Computed values

[r²SCAN ΔSCF] beta-Ga2O3 in C2/m, Cl on O's site next to Li on Ga's site, charge -1, on the Ga site with 4 O at 1.84 to 1.87 Å and the O site with 3 Ga at 1.84 to 1.94 Å, atom: Li with 3 O at 1.81 to 1.85 Å and 1 Cl at 2.28 Å, part of the defect (remark: such values missed their lab check, which had only other elements): Li 1s core-level binding energy shift relative to substitutional Li on the Ga site in charge state -2 = -0.15 eV, initial-state component of the Li 1s XPS chemical shift, referenced to lithium substituting for gallium in the -2 charge state = 0.12 eV, final-state component of the Li 1s CLS (vs. Li_Ga with q = -2) = -0.27 eV
[r²SCAN with a full core hole] amorphous oxide of Ga and Zn in the atomic ratio 1:1, O atom (neighbours Ga at 1.83 Å (which has 4 O), Zn at 1.87 Å (4 O), Zn at 1.91 Å (4 O)), defect-free, melt-quenched sample 3, broadened by 1 eV, energy scale aligned to the experimental peak of ZnO (remark: such values missed their lab check; a learned potential made the glass): onset energy of the oxygen K-edge NEXAFS spectrum at the 0.25 Mb level = 532.43 eV, O K-edge XAS centroid (528–548 eV) = 538.72 eV, 1st peak energy in O K-XANES (of 3 peaks) = 534.2 eV, O K-edge XAS peak position (peak 2 of 3) = 541.1 eV, O K-edge XANES peak position (peak 3 of 3) = 545.6 eV
[GGA-PBEsol] interstitial N at the coincidence interface of Si-terminated CoSi2(111) with Ti(0001), one solute atom per 0.86 nm², matched at 7:12 surface cells, rotated by 10.9°, Ti strained by -2.2% and -2.2% (remark: the same calculation in r2SCAN missed its lab check; an idealized interface, with no sites tried inside the Ti; the partner has distorted; the fracture surfaces are metastable; the interface was relaxed in a higher electronic state; the conductor would break within itself first): effect of solute on work of separation, per solute atom, Rice-Wang (positive = cohesion-enhancing, negative = embrittling), CoSi2-side fracture surface carrying the solute = 3.86 eV
[ωB97X-D3(BJ)] the reactant complex of the gas-phase reaction Hf(CH3O)3Cp + cyclo[NHSiH2NHSiH2] → Hf(NHSiH2NHSiH2OCH3)(CH3O)2Cp, singlet; second reactant: a molecular model of a silazane ring of two Si; surface modeled: silicon nitride: bond length d_Hf–Si of the additional bond between the two reacting species = 3.11 Å, Mayer bond order for the additional inter-reactant Hf-Si bond = 0.17, bond length d_Hf–H of the additional bond between the two reacting species = 2.14 Å, Mayer bond order for the additional inter-reactant Hf-H bond = 0.23, sum of Hirshfeld charges on the atoms of the first reactant = 0.18 e
[TASK on r²SCAN geometries] heavily doped CdTe (F-43m) with 6.25% substitution of Cd by Al ([Al] = 9.0×10²⁰ cm⁻³), regular array of uncharged dopant atoms, r2SCAN+rVV10-optimized cell of the undoped host, spin-orbit effects omitted (remark: the same calculation in HSE06 missed its lab check): Moss–Burstein shift from rigid-band filling of the pure host to the same electron concentration = 1.147 eV, electron effective mass from the plasma frequency (undoped host, rigid bands, same n) = 0.421 m0, unscreened plasma energy of the undoped host in the rigid-band approximation at the same electron concentration = 1.72 eV
[r²SCAN+rVV10] Si(111), with one CH3 on each top Si atom, F atom (bonded to Si of the surface) of reacted F2 (split into CH3F (with CH3 from the slab, with no bond to the surface) and F (on Si)), coverage 0.87 per nm² (remark: other products may be lower): adsorbate–surface F–Si bond length = 1.64 Å, height above the topmost non-hydrogen atom of the adsorbate-free surface = -0.4 Å
[r²SCAN] polar orthorhombic (Pca21) Hf0.5Zr0.5O2 with Er on 6.25% of the cation sites and compensating vacancies on 1.56% of the O sites, (111) thin film, in-plane biaxial strain -2%, one Hf15Zr15Er2O63 quasirandom supercell, homogeneous ferroelectric switching with the path passing through the tetragonal polymorph (remark: the same calculation in r2SCAN+rVV10 missed its lab check; real films switch at far lower fields): ideal coercive field from the steepest point of the switching energy profile, forward = 8.2 MV/cm, intrinsic Ec from the steepest slope of the path (backward) = 7.4 MV/cm
[TASK] interstitial-type H defect near the boundary of non-crystalline HfO2 on non-crystalline In2O3, depth of 2.1 Å in amorphous HfO2 from interface 1, 1 O neighbor(s) in charge state +1, 2 Hf and 1 In neighbor(s) in charge state -1 (remark: one site in one model; shallow levels aren't counted): charge state stable throughout the band gap of amorphous In2O3 = 1 e
[HSE06-D3//r²SCAN+rVV10] B2H6 adsorption on fluorinated rutile-phase TiO2(110) (5.2 F_t and 5.2 F_br per nm²), associative (non-dissociative) adsorption at 0.87 nm⁻² (remark: not checked against measurements; depends on the slab's thickness; the surface is metastable, as it has a lower form; at best metastable, as a reacted form is lower in r2SCAN+rVV10): adsorption energy E_ads (negative = exothermic) = -0.28 eV
[r²SCAN] amorphous oxide of In and Ga in the atomic ratio 1:2, O atom (bonded to 1 In and 2 Ga; 2.47 Å from the defect) at an O vacancy (charge 0; the missing O was bonded to 2 In and 2 Ga; nearest metals Ga at 1.5 Å, In at 1.8 Å, In at 2.2 Å, Ga at 2.5 Å and Ga at 3.7 Å) (remark: not checked against measurements; a learned potential made the glass; with the core hole its sign may differ): O 1s binding energy shift without final-state effects, relative to the O average in the defect-free film = 0.16 eV, initial-state O 1s core-level binding energy shift relative to the same atom in the defect-free structure = 0.20 eV
[rev-vdW-DF2] CH2CHCH2 adsorbed on Si-terminated PtSi(011) (axes b < a < c) precovered with 12.7 Pt per nm², cell cross-section 1.58 nm^2 (remark: the surface itself rearranges; the layer rearranges into a lower form than its reference; the layer has a lower arrangement that the search missed; the layer is metastable): net charge of the adsorbed species by Bader analysis = 0.00 e, ΔΦ (after minus before adsorption) = -0.47 eV, highest harmonic vibrational frequency of the adsorbate = 3039 cm-1
[HSE06-D3(BJ)//r²SCAN+rVV10] diamond(100)-(2×1) with each dimer atom capped by one H, etch step (*C)2(*CH)CH + NF2(g) → (*C)2(*CH)C• + NHF2(g) (NF2• taking H), supercell cross-section 1.01 nm² (remark: its k-points omit Γ, so the gap may be too wide): calculated pre-reaction bandgap of the thin slab with surface states = 4.62 eV, highest occupied orbital energy of the initial slab on the absolute vacuum scale = -5.11 eV, vacuum-aligned LUMO level of the starting slab = -0.49 eV, calculated gap between the highest occupied and lowest unoccupied levels of the thin slab at the TS, including surface states = 2.52 eV, calculated HOMO–LUMO gap of the thin slab after the step (including surface states, any gaseous product removed) = 3.32 eV, E_HOMO − E_vac of the slab (after the step, any gaseous product desorbed) = -4.78 eV
[PBEsol ΔSCF on r²SCAN+rVV10 geometries] fluorinated wurtzite-phase ZnO(10-10) carrying 11.9 F/nm², C atom (in C5HF6O2; bonded to H and 2 C) of reacted hexafluoroacetylacetone (enol) (split into C5HF6O2 (on Zn) and H (on O)), 0.75 nm⁻² coverage (remark: its lab check passed, but had no case like this; the surface is metastable, as it has a lower form; other products may be lower): C 1s core ionization energy (relative to the vacuum level of the surface with no adsorbate, calibrated using one experimental peak) = 290.97 eV
[BEEF-vdW + harmonic transition-state theory on rescaled rev-vdW-DF2 geometries and vibrations] outward diffusion of B at the ferromagnetic Ni(111) surface, 2.1 B/nm², most stable site at 2.15–4.3 Å depth → most stable site at depth ≤ 2.15 Å (remark: not checked against measurements): lg(k/s⁻¹) at 200 °C = -1.2, lg(k/s⁻¹) at 300 °C = 1.3, lg(k/s⁻¹) at 400 °C = 3.1
[PBEsol on r²SCAN geometries] extra La atom in ordinary-density amorphous SiO2 built by bond switching, q = 0, ensemble mean over amorphous models, lowest-energy site in each (remark: not checked against measurements; the glass is a bond-switching model): solution energy with respect to elemental bulk La = 0.62 eV, solution energy (atomic La reference) = -4.12 eV
[PBEsol ΔSCF on r²SCAN+rVV10 geometries] bare TiSi2 (001) substrate (C54 phase), Cl atom (in Cl4Ta; bonded to Ta, and to Ti of the surface; Cl-Ta 2.53 Å, Cl-surface Ti 2.90 Å) of reacted TaCl5 (split into Cl4Ta (on Si and Ti) and Cl (on Ti)), 0.64 nm⁻² coverage (remark: not checked against measurements; the thin slab distorts; the surface is metastable, as it has a lower form; other products may be lower): ΔEB(Cl 2p3/2) + Φ(adsorbate-free surface), relative to the average over 5 Cl bonded to Ta in gaseous TaCl5 = -3.24 eV
[HSE06 on r²SCAN geometries] a-In2O3, In atom (bonded to 6 O; 2.68 Å from the defect) at interstitial H (charge +1; as a hydroxyl; nearest metals In at 2.6 Å, In at 2.6 Å, In at 2.6 Å, In at 2.7 Å and In at 2.8 Å) (remark: such values missed their lab check, which had only other elements; a learned potential made the glass): ¹¹⁵In quadrupole coupling C_Q (eQV_zz/h) = -268 MHz
[RPBE//r²SCAN+rVV10] (0001) surface of β-Si3N4 covered with 6.0 F/nm² and 6.0 NH/nm², ligand transfer F* + SiCl2(CH3)2 → Cl* + SiFCl(CH3)2, which hands Cl to a top Si atom (originally bonded to 3 N and 1 F), 1.50 nm^2 surface supercell (remark: r2SCAN+rVV10 missed its lab check on barriers): forward activation barrier starting from the adsorbed reactant = 2.79 eV, energy of the transition state relative to the isolated reactants = 3.03 eV, transition-state energy relative to the adsorbed products = 2.43 eV, Ea,overall (largest rise from any state to a later one, incl. desorption) = 3.03 eV
[HSE06 on r²SCAN geometries] amorphous mixed oxide of indium, gallium and zinc in the atomic proportions 2:3:1, Zn atom (bonded to 5 O; 3.39 Å from the defect) at an O vacancy (charge 0; the missing O was bonded to 3 In; nearest metals In at 1.8 Å, In at 2.0 Å, In at 2.5 Å, Zn at 3.4 Å and Ga at 3.5 Å) (remark: such values missed their lab check; a learned potential made the glass; the sign means little, as η is near 1): ⁶⁷Zn quadrupole coupling C_Q (eQV_zz/h) = -12.4 MHz
[r²SCAN molecular dynamics] pristine Al(111) after an uptake of 1.2 Br atoms nm⁻², recoil ejection of AlBr from the surface, AlBr with 6 Al-Al bonds to the surface given 2.963 eV of translational energy straight out along the normal, its Al starting 2.37 Å under the highest atom, single run in a 0.83 nm² cell at 0 K: vertical displacement of AlBr at 23.37 fs = 0.54 Å, vertical displacement of AlBr at 46.72 fs = 1.05 Å, vertical displacement of AlBr at 70.09 fs = 1.51 Å, vertical displacement of AlBr at 101.26 fs = 2.01 Å, vertical displacement of AlBr at 144.11 fs = 2.52 Å, vertical displacement of AlBr at 202.55 fs = 3.01 Å
[r²SCAN] α-Al2O3, point defect Se_O, net charge +4, off-centre Se in the optimised geometry, akin to an interstitial with an adjacent vacancy: d(Se–O) for the nearest O atom among the neighbours of Se and of its original site = 1.75 Å, Se–O stretching force constant for the nearest O among the neighbors of Se and of its initial site = 22.4 eV/Å², 2nd shortest Se–O distance, counting neighbors of Se and of its unrelaxed position = 1.76 Å, longitudinal force constant between Se and the 2nd nearest of the O atoms neighboring it or its starting site = 21.2 eV/Å², d(Se–Al) for the nearest Al atom among the neighbours of Se and of its original site = 2.46 Å, Se–Al stretching force constant for the nearest Al among the neighbors of Se and of its initial site = 4.8 eV/Å²
[HISS] interstitial H near the interface of ZrO2/SiO2 on Si(001), 0.7 Å into the amorphous SiO2 from interface 1, the upper (001) face of Si against SiO2, bonded to 2 Si at charge +1, bonded to 1 Zr at charge -1, Fermi level at the VBM of Si, against H2 molecules (remark: one site in one model; its depth differs with its charge; not checked against measurements): E_f (q = +1) = 0.32 eV, E_f (q = -1) = 0.89 eV
[r²SCAN] amorphous oxide of In and Ga in the atomic ratio 1:1, In atom (bonded to 5 O and 1 H; to 5 O without the defect; 2.04 Å from the defect) at interstitial H (charge -1; as H on metal; nearest metals Ga at 1.6 Å, In at 2.0 Å, Ga at 2.7 Å, In at 2.7 Å and Ga at 3.3 Å) (remark: such values missed their lab check, which had only other elements; a learned potential made the glass; usually not the lowest form at this charge): ¹¹⁵In quadrupole coupling C_Q (eQV_zz/h) = 184 MHz, EFG tensor asymmetry = 0.67
[r²SCAN] missing O atom near the interface of noncrystalline Al2O3 with the β-Ga2O3(-201) surface, distance to interface 1 = 1.1 Å, in a-Al2O3, Al coordination number 3 (remark: one site in one model; not converged with the cell's size; a lower structure may be missing; the same calculation in HSE06 missed its lab check): E(+2/0) − EV(β-Ga2O3) = 2.70 eV